Calculated properties

Compound; System; Functional; Remark; Result
gas-phase reaction BiH2(hmds) → BiH2 + hmds; hmds: bis(trimethylsilyl)amido; a collision-limit estimate on ωB97M(2)//PBE0-D3(BJ); not checked against measurements; "log10(k∞,max/s⁻¹) at 200 °C -7.8; log10(k∞,max/s⁻¹) at 300 °C -3.0; log10(k∞,max/s⁻¹) at 400 °C 0.3"
the gas-phase reaction SiH3Et → SiH3 + Et; -; a collision-limit estimate on ωB97M-V//PBE0-D3(BJ); not checked against measurements; "log10(k∞,max/s⁻¹) at 200 °C -20.4; log10(k∞,max/s⁻¹) at 300 °C -13.5; log10(k∞,max/s⁻¹) at 400 °C -8.7"
gas-phase reaction InCl3(NH3) → InCl3 + NH3; -; a collision-limit estimate on r2SCAN-D4//PBE0-D3(BJ); not checked against measurements; "log10(k∞,max/s⁻¹) at 200 °C 3.6; log10(k∞,max/s⁻¹) at 300 °C 5.9; log10(k∞,max/s⁻¹) at 400 °C 7.6"
gas-phase reaction AuMe(C2Me2) → AuMe + butyne; C2Me2: 2-butyne, butyne: 2-butyne; a collision-limit estimate on CCSD(T)//PBE0-D3(BJ); not checked against measurements; "log10(k∞,max/s⁻¹) at 200 °C 4.6; log10(k∞,max/s⁻¹) at 300 °C 6.7; log10(k∞,max/s⁻¹) at 400 °C 8.2"
gas-phase reaction GaCl3(NH2Me) → GaCl3 + MeNH2; -; a collision-limit estimate on CCSD(T)//PBE0-D3(BJ); not checked against measurements; "log10(k∞,max/s⁻¹) at 200 °C 1.5; log10(k∞,max/s⁻¹) at 300 °C 4.4; log10(k∞,max/s⁻¹) at 400 °C 6.4"
gas-phase reaction Ge(iPrCp)2 → Ge(iPrCp) + iPrCp; -; a collision-limit estimate on PBE0-D3(BJ); not checked against measurements; "log10(k∞,max/s⁻¹) at 200 °C -7.7; log10(k∞,max/s⁻¹) at 300 °C -2.6; log10(k∞,max/s⁻¹) at 400 °C 1.0"
gas-phase reaction Zn(acnac)2 → Zn(acnac) + acnac; acnac: 4-methylamino-3-penten-2-onato; a collision-limit estimate on PBE0-D3(BJ); not checked against measurements; "log10(k∞,max/s⁻¹) at 200 °C -22.7; log10(k∞,max/s⁻¹) at 300 °C -15.0; log10(k∞,max/s⁻¹) at 400 °C -9.7"
the gas-phase reaction TiF2Cl2 → TiFCl2 + F; -; a collision-limit estimate on CCSD(T)//PBE0-D3(BJ); not checked against measurements; "log10(k∞,max/s⁻¹) at 200 °C -41.3; log10(k∞,max/s⁻¹) at 300 °C -31.1; log10(k∞,max/s⁻¹) at 400 °C -23.9"
gas-phase reaction PtCl2 → PtCl + Cl; -; a collision-limit estimate on ωB97M-V//PBE0-D3(BJ); "not checked against measurements; spin-orbit coupling is treated only roughly; the program warned about an electronic state"; "log10(k∞,max/s⁻¹) at 200 °C -19.0; log10(k∞,max/s⁻¹) at 300 °C -12.7; log10(k∞,max/s⁻¹) at 400 °C -8.3"
gas-phase reaction SeH(OH) → SeH + OH; -; a collision-limit estimate on ωB97M(2)//PBE0-D3(BJ); not checked against measurements; "log10(k∞,max/s⁻¹) at 200 °C -12.3; log10(k∞,max/s⁻¹) at 300 °C -7.2; log10(k∞,max/s⁻¹) at 400 °C -3.7"
gas-phase reaction MoO2Cl2(NCMe) → MoO2Cl2 + MeCN; NCMe: acetonitrile; a collision-limit estimate on r2SCAN-D4//PBE0-D3(BJ); "not checked against measurements; at the collision or kT/h limit"; log10(k∞,max/s⁻¹) at 200 °C 13.0
gas-phase reaction ZnMe(NHtBu) → ZnMe + NHtBu; -; a collision-limit estimate on CCSD(T)//PBE0-D3(BJ); not checked against measurements; "log10(k∞,max/s⁻¹) at 200 °C -20.0; log10(k∞,max/s⁻¹) at 300 °C -13.3; log10(k∞,max/s⁻¹) at 400 °C -8.6"
gas-phase reaction WCl2 → WCl + Cl; -; a collision-limit estimate on ωB97M(2)//PBE0-D3(BJ); "not checked against measurements; a ground state's spin is unsure"; "log10(k∞,max/s⁻¹) at 200 °C -33.2; log10(k∞,max/s⁻¹) at 300 °C -24.6; log10(k∞,max/s⁻¹) at 400 °C -18.6"
gas-phase reaction AlCl(OiPr)2 → Al(OiPr)2 + Cl; -; a collision-limit estimate on r2SCAN-D4//PBE0-D3(BJ); not checked against measurements; "log10(k∞,max/s⁻¹) at 200 °C -36.7; log10(k∞,max/s⁻¹) at 300 °C -27.2; log10(k∞,max/s⁻¹) at 400 °C -20.6"
gas-phase reaction Co(iPr-fmd)2 → Co(iPr-fmd) + iPr-fmd; iPr-fmd: N,N'-diisopropylformamidinato; a collision-limit estimate on PBE0-D3(BJ); not checked against measurements; "log10(k∞,max/s⁻¹) at 200 °C -23.5; log10(k∞,max/s⁻¹) at 300 °C -15.7; log10(k∞,max/s⁻¹) at 400 °C -10.3"
gas-phase reaction SnF4(OMe2) → SnF4 + Me2O; -; a collision-limit estimate on ωB97M-V//PBE0-D3(BJ); not checked against measurements; "log10(k∞,max/s⁻¹) at 200 °C 7.9; log10(k∞,max/s⁻¹) at 300 °C 9.6; log10(k∞,max/s⁻¹) at 400 °C 10.8"